First-principles data

PBEsol (partly with r2SCAN force constants) + T-matrix and Boltzmann transport gives B_C in 4H-silicon carbide (4H phase, carbon k position, q = -1, 1×10²⁶ defects/m³, no scattering by free electrons or holes) (remark: the same calculation in r2SCAN missed its lab check on dopants that give free carriers; the defect's scattering is probably a little low; the change in the bonds probably reaches beyond the atoms calculated) a mean phonon-defect scattering rate τ⁻¹ at a frequency of 2 THz of 0.015 ns⁻¹, a mean phonon-defect scattering rate τ⁻¹ at a frequency of 3 THz of 0.077 ns⁻¹, a mean phonon-defect scattering rate τ⁻¹ at a frequency of 4 THz of 0.25 ns⁻¹, a mean phonon-defect scattering rate τ⁻¹ at a frequency of 6 THz of 1.6 ns⁻¹, a mean phonon-defect scattering rate τ⁻¹ at a frequency of 8 THz of 13 ns⁻¹ and a mean phonon-defect scattering rate τ⁻¹ at a frequency of 12 THz of 18 ns⁻¹.